Computed values

At the r2SCAN+rVV10 level, the reaction SiMe3(NMe2) → SiMe3* + NMe2* (opening one of the surface's Si-O bonds; SiMe3(NMe2) = (dimethylamino)trimethylsilane) on amorphous SiO2 with 4.1 F per nm² (1.45 nm² cell) (remark: an unconfirmed saddle; one patch of a glass that a learned potential made; the slab has a lower form) shows a Si–O separation at the saddle point for the bond that forms of 1.81 angstrom, a N–Si separation at the saddle point for the bond that forms of 1.80 angstrom, a d_TS(Si–N) of the bond cleaved in the reaction of 2.29 angstrom, a d_TS(O–Si) of the bond cleaved in the reaction of 1.99 angstrom and a TS imaginary frequency (lower bound) of 42 1/cm.